Computed values

According to PW91, tetragonal ordered Hf0.5Ti0.5O2 (space group P-4m2) (remark: doubtful) has a m_h* (harmonic average over directions) of 1.247 m_e.